Simulation summary

Formula & Space group & System & Method & Remark & Result \\
\hline
gas-phase ion-pair formation e⁻ + TeHPh → TePh⁺ + H⁻ + e⁻ & - & - & ωB97M-V//ωB97X-D3(BJ) & not checked against measurements & thermochemical onset at 0 K 9.81 eV \\
gaseous SiMe3(acac) & - & acac: acetylacetonato & PBE0-D3(BJ) & - & coordination bond length Si-C, central atom to ligand 1.864 Å; closest Si-O separation between the central atom and its ligands 1.683 Å; maximum centre–ligand Si–O bond distance 5.514 Å; intrinsic atomic orbital charge on the central Si 1.38 e; Bader partial charge on the Si centre 2.96 e \\
mono-Cl-terminated Si(100)-(2×1) (one Cl bonded to each dimer atom) & - & etch step Cl2(g) → Cl (held as an anion, near the surface but with no covalent bond to it) + Cl (on the site's own Si and its neighbour Ge), with the surface's Si-Ge (the named bond) parted (the first reaction of Cl2 near the Si-Ge dimer bond of (*Ge)2(*GeCl)SiCl; Ge in place of three of the site's Si neighbours), A = 1.18 nm² per surface cell & RPBE//r2SCAN+rVV10 & r2SCAN+rVV10 missed its lab check on barriers; another bond may react more easily & activation energy from the adsorbed state 1.09 eV; transition state energy with respect to the separated reactants 1.21 eV; reverse barrier 0.35 eV; overall activation energy, taken as the largest climb from any state to a later one 1.21 eV \\
Lu$_{2}$Ni$_{12}$As$_{7}$ & P$\bar{6}$, no. 174 & DFT-r2SCAN optimised crystal structure & DFT (PBEsol) & - & (ρ₀λ)_a, constant mean free path 52.2 ×10⁻¹⁶ Ω m²; ρλ along the c axis at constant λ 14.3 ×10⁻¹⁶ Ω m²; resistivity scaling figure of merit ρλ (constant-λ approximation, from orientation-averaged σ) 27.7 ×10⁻¹⁶ Ω m² \\
gaseous [ZnBr2]2 & - & name: zinc dibromide dimer & r2SCAN-D4//ωB97X-D3(BJ) & this method's mean absolute error is over its lab check's limit & IP_vert 9.50 eV \\
InGaZnO4 & P2/m & vacancy of Ga next to a vacancy of O, with its cations ordered, on the O site with 2 Ga + 2 Zn neighbours at a mean 1.99 Å, net spin 2 μB at charge +1 and 1 μB at charge 0 & HISS & one charge is never the lowest (negative U); such values missed their lab check & Franck–Condon energy E$_{FC}$ in final charge state +1, from the ground-state geometry of initial charge state 0 1.21 eV; Huang–Rhys S of the final charge state +1 after a vertical transition at the geometry of charge state 0 41; ħΩ (charge +1, +1/0 configuration coordinate) 25 meV; Franck–Condon energy E$_{FC}$ in final charge state 0, from the ground-state geometry of initial charge state +1 1.43 eV; Huang–Rhys S of the final charge state 0 after a vertical transition at the geometry of charge state +1 44; ħΩ (charge 0, +1/0 configuration coordinate) 29 meV \\
clean (110) facet of W & - & reaction H2 → H* + H*, 1.13 nm² surface unit cell, gas-phase pressure of 10 Pa & transition-state theory on r2SCAN+rVV10 & this method missed its lab check on barriers; assumes that the H is carried off; the adsorbed molecule has a nearly broken bond & lg(r$_{net}$ / s⁻¹) per site, competing pathways excluded, T = 150 °C 5.3; lg(r$_{net}$ / s⁻¹) per site, competing pathways excluded, T = 250 °C 5.2; lg(r$_{net}$ / s⁻¹) per site, competing pathways excluded, T = 350 °C 5.2; lg(r$_{net}$ / s⁻¹) per site, competing pathways excluded, T = 450 °C 5.1 \\
unpassivated Ru(0001) surface & - & reaction HfCl4 → HfCl3* + Cl* (dissociative adsorption), lateral cell area of 1.01 nm² & r2SCAN+rVV10 & this method missed its lab check on barriers & activation energy from the adsorbed state 0.05 eV; E$_{TS}$ relative to separated reactants -2.87 eV; reverse barrier 0.03 eV \\